First-principles data

compound	space group	case	method	independent-particle refractive index n(λ → ∞) from the HSE06 band structure	long-wavelength birefringence in the independent-particle approximation with HSE06 bands	measured
LuSb3O6	Pc, No. 7	wavelength: 193	HSE06 with independent particles, at long wavelengths	2.19	0.113	-
LuBi3O6	R-3	wavelength: 193	HSE06 with independent particles, at long wavelengths	2.20	0.065	-
Hf2IrCuGe2	I-42d, No. 122	wavelength: 193	HSE06 with independent particles, at long wavelengths	4.06	0.006	-
MnFeTi2O6	R3, No. 146	wavelength: 193	HSE06 with independent particles, at long wavelengths	2.23	0.112	-
Tl3BiF6	P2_1/c, No. 14	wavelength: 193	HSE06 with independent particles, at long wavelengths	1.81	0.021	-
CsFeF6	R-3	wavelength: 193	HSE06 with independent particles, at long wavelengths	1.70	0.001	-
Pb4HfTiO8	P-4b2, No. 117	wavelength: 589	HSE06 with independent particles, at long wavelengths	2.18	0.015	-
AlAsO4	Cmmm, No. 65	wavelength: 589	HSE06 with independent particles, at long wavelengths	1.85	0.091	AlAsO4 (trigonal, P3121): refractive index = 1.596 (at 589.6 nm)
KLaPt2O6	Pmn2_1, No. 31	wavelength: 193	HSE06 with independent particles, at long wavelengths	2.81	0.048	-
Li3LuAt6	C2/m, No. 12	wavelength: 193	HSE06 with independent particles, at long wavelengths	2.19	0.018	-
rhombohedral LaCoO3	-	wavelength: 193	HSE06 with independent particles, at long wavelengths	2.35	0.028	-
MnNbTe	F-43m	wavelength: 589	HSE06 with independent particles, at long wavelengths	4.54	0.000	-
Be2Ge5N8	P2_1/m, No. 11	wavelength: 589	HSE06 with independent particles, at long wavelengths	2.12	0.050	-
rhombohedral FeF3	R-3c, No. 167	wavelength: 193	HSE06 with independent particles, at long wavelengths	1.55	0.005	refractive index = 1.54 (rhombohedral, single crystal, at 525 nm)
Pb5Cu2Se6	C2/m, No. 12	wavelength: 248	HSE06 with independent particles, at long wavelengths	3.76	0.063	-
MgHfS3	R-3, No. 148	wavelength: 248	HSE06 with independent particles, at long wavelengths	2.53	0.054	-
Al4GeSiTe2	I-42m, No. 121	wavelength: 193	HSE06 with independent particles, at long wavelengths	3.03	0.034	-
Al4SnGeTe2	I-42m, No. 121	wavelength: 248	HSE06 with independent particles, at long wavelengths	3.12	0.017	-